{"compound": "Br₄FNa₅", "space_group": "I4/mmm, tetragonal", "method": "SevenNet-0 (machine-learned potential)", "arithmetic mean of the Voigt and Reuss shear moduli [GPa]": 9.71, "E_Hill [GPa]": 25.58, "C11 [GPa]": 31.62, "C12 [GPa]": 21.37, "C13 [GPa]": 13.56, "C33 [GPa]": 49.82}